Calculated properties

Calculations on the orthorhombic BaMgAuGa₂(100) surface [Imm2] (film 4.5 angstroms in thickness) with r2SCAN yield an average DOS within approximately ±0.2 eV of the Fermi level of 0.436 states/eV per atom. Calculations on a (001)-oriented film of HfNb₆Mo₂ (approximately 9 Å thick, indexed in the unit cell of the ordered structure) with HSEsol+SOC yield an average DOS within approximately ±0.2 eV of the Fermi level of 0.675 states/eV per atom. Calculations on monoclinic Ru₆Pt [C2/m] with PBEsol yield a V/N of 13.6 Å³/atom. With r2SCAN, we obtain for a neutral Ni-on-Co antisite (next to 9 Co and 3 Ni) in Co4PdNi3 [C2/m] (32-atom cell) a mean radial displacement of the defect's first coordination shell (positive outward) of 0.001 Å and a displacement d_max of the most displaced host atom of 0.022 Å. Calculations on the triclinic AuGaTe₃(010) surface [P1̄] (film 6.4 angstroms in thickness) with mBEEF (remark: doubtful: it includes the strain energy of another functional's geometry) yield a surface energy σ of 0.09 J/m2. With HSE06, we obtain for the rhombohedral MgScPd₄Ga₂(101̄0) surface [R3̄m] (film 5.1 angstroms in thickness) a calculated energy gap of 0.00 eV. Calculations on the α-tungsten diphosphide(010) surface (film 6.3 angstroms in thickness) with SOGGA yield an average DOS within approximately ±0.2 eV of the Fermi level of 0.591 states/eV per atom. Calculations on the (100) surface of YInO3 [Pnma] (8.7 Å film) with HSE06 yield a surface energy σ of 1.31 J/m2. Calculations on a neutral N vacancy in filled beta-manganese Mo₃Co₂N (24-atom supercell, elemental reference states) with optB88-vdW (remark: doubtful: it includes the strain energy of another functional's geometry) yield an E_f of 2.15 eV. Calculations on the (101) surface of V8Au [I4/mmm] (11.6 Å film) with vdW-DF-C09 yield a calculated energy gap of 0.00 eV. With LDA, we obtain for orthorhombic CsKZnSn [Ama2] a hole effective mass m_h* harmonically averaged over directions of 1.287 m₀. With r2SCAN, we obtain for orthorhombic LaPt₃Al₂ [Cmcm] a lattice parameter a of 10.24 Å, a lattice parameter b of 8.173 Å, a unit cell dimension c of 5.416 Å, a mass density of 11.40 g/cm³, a mean nearest-neighbour (NN) spacing of 2.560 Å and a shortest interatomic distance of 2.450 Å.